[DFT-PBEsol] ordered Zr₀.₂₅Ti₀.₇₅O₂ [C222, orthorhombic]: volume = 12.1 Å³/atom